| Formula | Space group | System | Theory | Remark | Result |
|---|---|---|---|---|---|
| HfO2 | Pca21, no. 29 | H at an interstitial site adjacent to a Sc atom occupying a Hf lattice site, charge 0, C1 symmetry, local vibrational mode: the 3rd highest of 3, a bend or wag of H across its bond to O | RPBE at r2SCAN's lattice | may lie within the host's longitudinal optical band | harmonic vibrational frequency 783 cm⁻¹ |
| a-Si3N4 surface (4.3 NH2 nm⁻², 4.3 NH nm⁻²) | - | band of the antisymmetric Si-N stretch of N bonded to three Si (mixed with the skeletal bend at Si bonded to four N and Si; one mode per cell) at the reacting site after the step N-H* + SiMe3(NMe2) → N-SiMe3* + HNMe2, slab model with a cell area of 1.2 nm² | DFT (PBEsol) | such values missed their lab check in r2SCAN+rVV10; one small patch, and a learned potential made the glass; the product may have lower forms | harmonic frequency 1061 cm⁻¹ |
| amorphous InGaZnO4 with 6.9 OH per nm² | - | band of the O-H stretch of hydrogen-bonded OH bonded to Ga and In (one mode per cell) at the reacting site after the step O-H* + O-SiH2(NEt2)* → (O)2SiH2* + HNEt2 (earlier: SiH2(NEt2)2 binds at O-H and loses NEt2 as HNEt2), 1.2 nm² cell | DFT (PBEsol) | such values missed their lab check in r2SCAN+rVV10; one small patch, and a learned potential made the glass; the product may have lower forms | harmonic frequency 3049 cm⁻¹ |
| rutile GeO2 | - | N atom occupying an O lattice site adjacent to an Al atom occupying a Ge lattice site, charge +4, C1 symmetry, local vibrational mode: the 2nd highest of 4 found about its light atoms, an asymmetric O-N-O stretch | r2SCAN meta-GGA | its lab check passed, but had no case like this; the defect has a further local mode, which wasn't calculated; further local modes may be missing | harmonic vibrational frequency 1163 cm⁻¹; harmonic wavenumber after ¹⁴N → ¹⁵N isotopic substitution at the defect N atom 1138 cm⁻¹; harmonic wavenumber after ¹⁶O → ¹⁸O isotopic substitution of one oxygen atom 1.27 Å from the defect's nitrogen 1147 cm⁻¹ |
| SiO2(101) (α-cristobalite, 4.9 single silanols/nm²) | - | band of the torsion of SH bonded to Mo (one mode per cell) at the reacting site after the step O-MoCl4* + H2S → O-MoCl3(SH)* + HCl (earlier: MoCl5 binds at O-H and loses Cl as HCl), slab model with a cell area of 1.6 nm² | rev-vdW-DF2 | such values missed their lab check in r2SCAN+rVV10; the product may have lower forms | harmonic frequency 420 cm⁻¹ |
| clean 2×1-reconstructed Si(001) surface | - | band of the wag of GeH2 bonded to two Ge (one mode per cell) at the reacting site after the step Ge2H6(g) → Ge2H5* + H* (at the two atoms of one dimer (bare Si and bare Ge)), slab model with a cell area of 2.4 nm² | r2SCAN+rVV10 | the product may have lower forms | harmonic frequency 576 cm⁻¹; harmonic frequency with H replaced by D 416 cm⁻¹ |
| 2H-WS2 | P63/mmc, no. 194 | vacant W site adjacent to a C atom occupying a S lattice site, 2H polytype, at the measured lattice, charge -2, C1 symmetry, local vibrational mode: the 3rd highest of 4 | DFT (PBEsol) | - | harmonic vibrational frequency 518 cm⁻¹ |
| bare anatase TiO2(101) | - | band of the Mo-O stretch of O bonded to Mo and two Ti (one mode per cell) at the reacting site before the step MoO2Cl* → MoO2* + Cl* (earlier: MoO2Cl2 dissociates at its bond to Cl), slab model with a cell area of 1.2 nm² | rev-vdW-DF2 | such values missed their lab check in r2SCAN+rVV10 | harmonic frequency 756 cm⁻¹ |
| clean Mo(110) | - | band of the C-N stretch of NH bonded to C and two Mo (mixed with the bend of CH bonded to two C and two Mo; one mode per cell) at the reacting site after the step aniline → NHPh* + H* (aniline dissociates at a bond to H), slab model with a cell area of 1.1 nm² | DFT (PBEsol) | such values missed their lab check in r2SCAN+rVV10; the product may have lower forms | harmonic frequency 1182 cm⁻¹ |
| hydroxylated α-Al2O3(1-102) with terminal and bridging OH densities of 4.1 and 4.1 nm⁻² | - | band of the rock of CH3 bonded to Si (the highest in wavenumber of 3 such; 3 modes per cell) at the reacting site after the step O-H* + SiMe3(NMe2) → O-SiMe3* + HNMe2, slab model with a cell area of 1.2 nm² | r2SCAN+rVV10 | such values missed their lab check in r2SCAN+rVV10; the product may have lower forms | mean harmonic wavenumber weighted by IR intensity 853 cm⁻¹; harmonic frequency with H replaced by D 732 cm⁻¹ |
| 4H-SiC | - | P atom occupying a C lattice site adjacent to a Cl atom occupying a C lattice site, 4H polytype, charge 0, Cs symmetry, local vibrational mode: the 2nd highest of 3, in a phonon gap | HSE06 at r2SCAN's lattice | its lab check passed, but had no case like this | harmonic vibrational frequency 667 cm⁻¹ |
| zinc-blende ZnS(110) with 1 ML of H2S (one per surface Zn), one-third dissociated into SH and H | - | loss peak (mostly the S-H stretch of weakly hydrogen-bonded SH2 bonded to Zn) in the infrared difference spectrum (after less before, reacting groups only, field normal to the surface, 20 cm-1 line width) of the step S-H* + MoO2Cl2 → S-MoO2Cl* + HCl, slab model with a cell area of 1.2 nm² | r2SCAN+rVV10 | the product may have lower forms | harmonic frequency 2387 cm⁻¹ |
| bare (0001) surface of hexagonal La2O3 | - | band of the antisymmetric La-O stretch of O bonded to three La and Si (2 modes per cell) at the reacting site after the step SiMe3(NMe2) → SiMe3* + NMe2*, slab model with a cell area of 1.2 nm² | r2SCAN+rVV10 | such values missed their lab check in r2SCAN+rVV10; the product may have lower forms; less sure, as it couples to atoms that were held | mean harmonic wavenumber weighted by IR intensity 348 cm⁻¹; harmonic frequency with H replaced by D 322 cm⁻¹ |
| Si0.5Ge0.5(100) decorated with OH on each dimer's Si atom and H on its Ge atom, zigzag along the row | - | gain peak (mostly the symmetric C-H stretch of CH3 bonded to N; the higher in wavenumber of 2 such) in the infrared difference spectrum (after less before, reacting groups only, field normal to the surface, 20 cm-1 line width) of the step O-H* + Hf(NMe2)4 → O-Hf(NMe2)3* + HNMe2, slab model with a cell area of 1.2 nm² | r2SCAN+rVV10 | one random arrangement of the alloy; the product may have lower forms | harmonic frequency 2936 cm⁻¹ |
| Ir(111) with 0.25 ML of O in fcc hollows, (2×2) | - | gain peak (mostly the C-C stretch of CH bonded to two C and Ru) in the infrared difference spectrum (after less before, reacting groups only, field normal to the surface, 20 cm-1 line width) of the step RuCp2 → C10H9Ru* + H* (RuCp2 dissociates at a C-H bond of a ring), slab model with a cell area of 1.0 nm² | r2SCAN+rVV10 | such values missed their lab check in r2SCAN+rVV10; the product may have lower forms | harmonic frequency 1371 cm⁻¹ |
| α-GaN | - | P atom occupying a N lattice site adjacent to a P atom occupying a N lattice site, charge +2, Cs symmetry, local vibrational mode: the 3rd highest of 4, in a phonon gap | r2SCAN meta-GGA | its lab check passed, but had no case like this | harmonic vibrational frequency 444 cm⁻¹ |
| rutile SnO2 | P42/mnm | Al on Sn's site next to N on O's site, charge +4, C1 symmetry, local vibrational mode: the 3rd highest of 6 found about its light atoms, mainly a stretch of O-Al | PBEsol at r2SCAN's lattice | its lab check passed, but had no case like this; the defect has a further local mode, which wasn't calculated | harmonic vibrational frequency 834 cm⁻¹ |